Crystal; Symmetry; Method; Result
manganese neptunium chloride (MnNpCl5); C2/c, no. 15; r²SCAN+U+rVV10; electron effective mass m_e* at 3° to [101] 36 m_e
thulium chromium chloride (TmCrCl6); C2, no. 5; r²SCAN+U+rVV10; "electron effective mass m_e* at 6° to [101] 2.1 m_e; electron m* (∥ b) 7.6 m_e; electron effective mass m_e* at 5° to [10−1] 33 m_e"